DFT results

According to DD-r²SCAN, a substitutional cobalt impurity at the indium site in c-indium oxide (on In bonded to 6 O at 2.18 Å on average, magnetization 3 μB per cell at charge +1 and 4 μB per cell at charge 0, not the lowest-energy form at charge +1) (remark: the host also self-traps holes; from an extrapolated curve; such barriers missed their lab check, and real ones can be far lower) has a classical h⁺ capture barrier (CCD curve crossing, q_initial = 0) of 0.00 eV. According to HSE06 on r²SCAN geometries, a Zn atom (bonded to 4 O; 3.79 Å from the defect) at interstitial H (charge -1; as H on metal; nearest metals Zn at 1.6 Å, Ga at 1.9 Å, Ga at 2.7 Å, Zn at 2.7 Å and Zn at 3.6 Å) in amorphous phase of In-Ga-Zn-O with 1:3:2 cation stoichiometry (remark: such values missed their lab check; a learned potential made the glass; usually not the lowest form at this charge) has a ⁶⁷Zn NMR quadrupolar coupling parameter C_Q of 7.2 MHz. According to r²SCAN, a substitutional aluminum impurity at the silicon site complexed with the fluorine interstitial in 4H-silicon carbide (at a hexagonal (h) Si lattice site, total spin moment 1 μB in the -1 charge state and 0 μB in the -2 charge state) (remark: one charge is never the lowest (negative U); the pair isn't bound at some charges; from an extrapolated curve; such values missed their lab check) has a reorganisation energy λ for q = -1, starting at the q = -2 equilibrium geometry of 0.59 eV and a S_HR in charge state -1, from the geometry of charge state -2 of 15. According to HSE06, a substitutional cobalt impurity at the aluminum site in rhombohedral lanthanum aluminate (total magnetization (μB): 3 for q = -1, 2 for q = -2) has a (-2/-1) level relative to the valence band maximum of 5.18 eV and a (-2/-1) level's depth below the conduction band minimum of 0.29 eV.